Simulation summary

Task: estimate the r²SCAN result for LiBaAcO$_{3}$ in Cmcm, orthorhombic.
Answer: distance to the next valence band 0.00 eV

Q: What does r²SCAN+rVV10 give for C$_{15}$H$_{18}$N$_{2}$O in P$\bar{1}$, triclinic?
A: The electron density of states mass is 4.0 m_e, the effective density of conduction states at 300 K is 2e+20 per cm³, the distance to the next conduction band is 0.06 eV, the hole mass is 12 m_e, the hole density of states mass is 7.6 m_e and the effective density of valence states at 300 K is 5.3e+20 per cm³.

Q: What does r²SCAN give for MoNiPt$_{14}$ in P4/mmm, tetragonal?
A: The volume is 15.0 Å³ per atom.

Task: estimate the r²SCAN result for CuZrTiO$_{5}$ in P2$_{1}$2$_{1}$2$_{1}$, orthorhombic.
Answer: elastic constant (C44) 41.7 GPa, elastic constant (C55) 63.8 GPa and elastic constant (C66) 100 GPa

Task: estimate the r²SCAN result for CsRbGa$_{2}$H$_{8}$ in R$\bar{3}$m, rhombohedral.
Answer: volume 18.8 Å³ per atom

Q: What does r²SCAN give for LaYCu4 in Immm?
A: The mean Bader charge (La) is 1.41 e, the mean Bader charge (Y) is 1.69 e and the mean Bader charge (Cu) is -0.77 e.

Task: estimate the r²SCAN+rVV10 result for Ag$_{4}$Te$_{2}$SeS$_{5}$ in Amm2, orthorhombic.
Answer: density 5.22 g/cm³

Q: What does r²SCAN give for ZrZnAl$_{2}$ in P4/mmm, tetragonal?
A: The interband ε2 (0.5 eV) is 5.9, the interband ε2 (0.75 eV) is 11, the interband ε2 (1 eV) is 11, the interband ε2 (1.25 eV) is 12, the interband ε2 (1.5 eV) is 14 and the interband ε2 (2 eV) is 18.

Q: What does r²SCAN+rVV10 give for LaCeAg2Sb4 in P4mm?
A: The sizes of spin moments (with spin-orbit coupling, Ce) is 0.83 μB and the net spin moment (with spin-orbit coupling) is 0.73 μB per formula unit.

Q: What does r²SCAN give for CaIr$_{2}$In$_{7}$ in I4/mmm, tetragonal?
A: The states at Fermi level with spin-orbit coupling is 0.52 per eV per atom.

Q: What does r²SCAN+rVV10 give for Ba2Ca2BiAsO in I4mm?
A: The energy above hull is 13 meV/atom, the cohesive energy is 4.37 eV/atom, the density is 5.39 g/cm³ and the formation energy with spin-orbit coupling is -1.883 eV/atom.

Task: estimate the HSE result for Cs2KNbTe4 in I-42m.
Answer: calculated band gap 1.81 eV

Task: estimate the r²SCAN shifted to the HSE06 gap with spin–orbit coupling result for LiTlAl$_{2}$Br$_{8}$ in P$\bar{3}$, trigonal.
Answer: refractive index at 589 nm (across c) 1.92 and refractive index at 589 nm (along c) 1.91

Q: What does r²SCAN give for Pt$_{2}$ZrGa in P6$_{3}$/mmc, hexagonal?
A: The electrons per atom (filled shells, Ga 4p) is 2.4 and the band centre from the Fermi level (filled shells, Ga 4p) is -3.62 eV.

Task: estimate the r²SCAN result for TiMoGe in Pnma, orthorhombic.
Answer: electrons per atom (filled shells, Ti 3d) 2.9, band centre from the Fermi level (filled shells, Ti 3d) -2.03 eV, electrons per atom (filled shells, Mo 4d) 5.4, band centre from the Fermi level (filled shells, Mo 4d) -2.76 eV, electrons per atom (filled shells, Ge 4s) 1.3 and band centre from the Fermi level (filled shells, Ge 4s) -9.80 eV

Q: What does r²SCAN give for La$_{2}$Ru$_{2}$Sn$_{2}$N in C2/m, monoclinic?
A: The quadrupole coupling size (Ru) is 22.2 MHz, the highest NQR line (Ru) is 6.59 MHz, the field gradient Vzz (Sn) is 13.8 ×10²¹ V/m², the field gradient's asymmetry (Sn) is 0.23, the field gradient Vzz (N) is -2.80 ×10²¹ V/m² and the field gradient's asymmetry (N) is 0.19.